At the r²SCAN level, PuCoC2 [Amm2, No. 38] shows a net magnetic moment μ of 1.20 μ_B/atom. At the r²SCAN level, YSi [Cmcm, No. 63] shows a N(E) within ~0.4 eV of EF of 0.558 states/eV per atom, a G_VRH of 66.53 GPa, a Young's modulus (Voigt–Reuss–Hill average) of 159.8 GPa, a Poisson's ratio νH in the Hill approximation of 0.201, a polycrystalline longitudinal sound velocity of 6.321 km/s and a vt (polycrystal) of 3.865 km/s.